DFT results

hexagonal SrNi (P63/mmc) was studied in DFT-r2SCAN, where its net magnetic moment μ equals 0.04 μ_B/atom.
Within DFT-r2SCAN, tetragonal ordered Cs1.5Li0.5NiO2 (I4/mmm) is found to have a net magnetic moment μ of 0.00 μ_B/atom.
Within r2SCAN+U, triclinic K6Mn7Sb3O18 (P1) is found to have a net magnetic moment μ of 0.12 μ_B/atom.
orthorhombic caesium lead chloride (CsPbCl3) (Imma) was studied in r2SCAN+rVV10, where its net magnetic moment μ equals 0.00 μ_B/atom.